Calculated properties

NH2- and NH-covered beta-phase Si3N4(0001) (6.0 and 6.0 per nm², respectively), C atom (in C4H14N3Ti; bonded to 3 H and N; one of 4 alike) of the adsorbed product of the step N-Ti(NMe2)3* + NH3 → N-Ti(NH2)(NMe2)2* + HNMe2 (earlier: Ti(NMe2)4 binds at N-H and loses NMe2 as HNMe2), adsorbate coverage of 0.67 per nm²
functional: r2SCAN ΔSCF on r2SCAN+rVV10 geometries
remark: its lab check passed, but had no case like this; the product may have lower forms
C 1s core ionization energy (relative to the vacuum level of the surface with no adsorbate, calibrated using one experimental peak): 289.82 eV